Simulation summary

Ba-Ca-Pt compound Ba$_{3}$CaPt [Pm-3m, No. 221] / DFT-r2SCAN / electrons per atom (filled shells, Ba 5p): 6.0 / band centre from the Fermi level (filled shells, Ba 5p): -14.27 eV / electrons per atom (filled shells, Pt 5d): 9.5 / band centre from the Fermi level (filled shells, Pt 5d): -3.01 eV
barium iridium silicide BaIr$_{4}$Si$_{4}$ [I4/m, No. 87] / DFT-r2SCAN / electrons per atom (filled shells, Ba 5p): 6.0 / band centre from the Fermi level (filled shells, Ba 5p): -13.81 eV / electrons per atom (filled shells, Ir 5d): 8.1 / band centre from the Fermi level (filled shells, Ir 5d): -3.66 eV / electrons per atom (filled shells, Si 3p): 2.9 / band centre from the Fermi level (filled shells, Si 3p): -4.74 eV
SrIrGa5 [P4/mmm] / DFT-r2SCAN / electrons per atom (filled shells, Ir 5d): 8.1 / band centre from the Fermi level (filled shells, Ir 5d): -3.10 eV / electrons per atom (filled shells, Ga 4s): 1.2 / band centre from the Fermi level (filled shells, Ga 4s): -6.04 eV / electrons per atom (filled shells, Ga 4p): 2.0 / band centre from the Fermi level (filled shells, Ga 4p): -3.10 eV
Y$_{3}$Ag$_{3}$Ge$_{2}$Si [P-62m, No. 189] / DFT-r2SCAN / electrons per atom (filled shells, Y 4d): 2.1 / band centre from the Fermi level (filled shells, Y 4d): -2.62 eV / electrons per atom (filled shells, Ag 4d): 9.7 / band centre from the Fermi level (filled shells, Ag 4d): -5.36 eV / electrons per atom (filled shells, Ge 4s): 1.4 / band centre from the Fermi level (filled shells, Ge 4s): -8.90 eV
RbAg2IrCl6 [R-3] / r2SCAN+rVV10 / electrons per atom (filled shells, Rb 4p): 6.0 / band centre from the valence band top (filled shells, Rb 4p): -10.28 eV / electrons per atom (filled shells, Ag 4d): 9.9 / band centre from the valence band top (filled shells, Ag 4d): -1.89 eV / electrons per atom (filled shells, Ir 5d): 7.4 / band centre from the valence band top (filled shells, Ir 5d): -2.31 eV
BaSrMnTe3 [Pnma] / r2SCAN+rVV10 / electrons per atom (filled shells, Te 5p): 5.3 / band centre from the valence band top (filled shells, Te 5p): -1.83 eV
Nb-Ni-Rh-Ir compound NbNiRhIr [Pmmm, No. 47] / DFT-r2SCAN / electrons per atom (filled shells, Ir 5d): 7.9 / band centre from the Fermi level (filled shells, Ir 5d): -3.47 eV
Sr-Ag-Al compound Sr$_{4}$Ag$_{3}$Al [Pmm2, No. 25] / DFT-r2SCAN / electrons per atom (filled shells, Ag 4d): 9.9 / band centre from the Fermi level (filled shells, Ag 4d): -5.06 eV / electrons per atom (filled shells, Al 3p): 3.1 / band centre from the Fermi level (filled shells, Al 3p): -1.34 eV